DFT results

Within DFT (LDA), zirconium incorporated on the strontium sublattice (ZrSr) in C14 SrMg2 (8.33% Zr-doped) is found to have an electronic DOS in a window of about ±0.4 eV centered on the Fermi energy of 0.774 states/eV per atom.
Ru substituting for Fe (next to 4 Fe and 8 Ni) in Fe3CoNi2 (space group P4/mmm) (under +1% of biaxial strain in the (001) plane, 16.7% Ru) was studied in DFT-PBEsol, where its electronic DOS in a window of about ±0.4 eV centered on the Fermi energy equals 1.213 states/eV per atom, its spin polarization P close to the Fermi level equals -20.44 %, its total magnetic moment per cell equals 18.6 μB and its largest atomic spin magnetic moment equals 2.645 μB.
Within vdW-DF-cx, Sn substituting for Ga in GaAl (space group R-3m) (6.25% Sn) (remark: doubtful: the k-mesh, or the interpolation on it, may be too coarse) is found to have an electronic DOS in a window of about ±0.4 eV centered on the Fermi energy of 0.405 states/eV per atom.
Within r2SCAN+D3(BJ), arsenic incorporated on the selenium sublattice (AsSe) (site 1 of 3) in NbMoSe3Te (space group P3m1) (1 of 12 replaced) (remark: doubtful: the cells may differ in a second way, such as a distortion that only some of them made, so their differences needn't come from the stated change) is found to have an electronic DOS in a window of about ±0.4 eV centered on the Fermi energy of 0.492 states/eV per atom.